DFT results

one-shot HSE06 on r²SCAN+rVV10 orbitals and geometries gives a free-standing (111) slab of monoclinic (P21/c) HfO2 with 5 cation layers (1 H2O(ads) per side per cell, cell area 49 Å²) (remark: not checked against measurements; sensitive to the arrangement of H; the k-mesh can miss a band edge) an electron affinity (from the bulk band edge, mean of both faces) of 2.10 eV. hybrid DFT (HSE06) predicts that Cu on Hf's site in HfZrO4 (Pc) (net spin 2 μB at charge -1 and 1 μB at charge -2) has a transition level above valence band (-1/-2) of 1.41 eV and a transition level below conduction band (-1/-2) of 4.20 eV. B2GP-PLYP-D3(BJ)//ωB97X-D3(BJ) gives gaseous Cu(allyl)2 (name: bis(allyl)copper) (remark: not checked against measurements) a vertical ionization energy of 6.39 eV, an adiabatic ionization energy of 5.48 eV, a vertical electron affinity of 0.70 eV, an adiabatic electron affinity (the anion is rearranged) of 1.99 eV and an anion vertical detachment energy (the anion is rearranged) of 2.95 eV. r²SCAN+rVV10 predicts that the removal of one surface atom as SO2(g) on O-substituted monolayer MoS2 (0.7 S replaced per nm², 2 O per replaced S) (surface area of 1.40 nm² per cell) (remark: not checked against measurements; an upper bound) has a removal energy (at the easiest site found, with any ligands taken from the surface) of 5.14 eV. optB88-vdW//rev-vdW-DF2 gives the reaction NH2NH* → NH2* + NH* on Ru(10-11) (remark: not checked against measurements) a reaction energy (each species adsorbed separately) of -1.85 eV. hybrid DFT (HSE06) gives a Ti-on-Si substitution (TiSi) in beta-trisilicon tetranitride (N↑ − N↓ equivalent to 0 μB at q = 0 and 1 μB at q = -1) a mass-weighted displacement ΔQ between the charge states (0/-1) of 1.05 amu^½ Å and a largest displacement of an atom between the charge states (0/-1) of 0.09 Å. DFT (r2SCAN) predicts that an O atom (bonded to 1 In and 3 Zn; 3.41 Å from the defect) at an O vacancy (charge 0; the missing O was bonded to 4 Zn; nearest metals Zn at 1.7 Å, Zn at 1.9 Å, Zn at 1.9 Å, Zn at 3.0 Å and In at 3.4 Å) in amorphous In-Ga-Zn oxide (In:Ga:Zn = 1:1:4) (remark: such values missed their lab check; a learned potential made the glass; the sign means little, as η is near 1) has a quadrupole coupling C_Q of ¹⁷O of -2.93 MHz and a field-gradient asymmetry η of 0.99. DFT (r2SCAN) gives an O atom (bonded to 1 In, 1 Ga and 1 Zn; to 1 In, 2 Ga and 1 Zn without the defect; 3.14 Å from the defect) at an O vacancy holding one H (charge +1; as H on metal; the missing O was bonded to 1 In, 1 Ga and 1 Zn; nearest metals Zn at 1.7 Å, Ga at 2.0 Å, In at 2.6 Å, Ga at 3.1 Å and Ga at 3.2 Å) in amorphous In-Ga-Zn-O (In:Ga:Zn = 1:3:2) (remark: not checked against measurements; a learned potential made the glass; without the cell's charged background, about 0.2 eV higher per unit of positive charge; with the core hole its sign may differ) an initial-state O 1s binding-energy shift (relative to its element's mean in the defect-free film) of 0.22 eV and an initial-state O 1s binding-energy shift (relative to the same atom without the defect) of 0.13 eV.